Computed values

Cr2IrPt5 (space group Cmmm) | GGA-PBE | maximum local magnetic moment: 2.61 μB | volume magnetization μ_0M: 0.48 T | absolute value of the spin polarization at E_F: 50 % | energetic preference for ferromagnetism over the lowest-lying alternative ordering: 71 meV per magnetic atom
strontium lead nickel oxide (Sr3PbNiO6) (space group R-3c, rhombohedral) | r2SCAN+U | maximum local magnetic moment: 1.66 μB | volume magnetization μ_0M: 0.00 T | energetic preference for ferromagnetism over the lowest-lying alternative ordering: -1 meV per magnetic atom
scandium titanium copper silicide (Sc3TiCu2Si3) (space group Amm2, orthorhombic) | r²SCAN | maximum local magnetic moment: 1.16 μB | volume magnetization μ_0M: 0.23 T | absolute value of the spin polarization at E_F: 1 % | energetic preference for ferromagnetism over the lowest-lying alternative ordering: 34 meV per magnetic atom
lanthanum manganese tantalum oxide (La3Mn2Ta2O12) (space group P1, triclinic) | GGA-PBE | maximum local magnetic moment: 3.64 μB | volume magnetization μ_0M: 0.01 T | absolute value of the spin polarization at E_F: 8 % | energetic preference for ferromagnetism over the lowest-lying alternative ordering: -10 meV per magnetic atom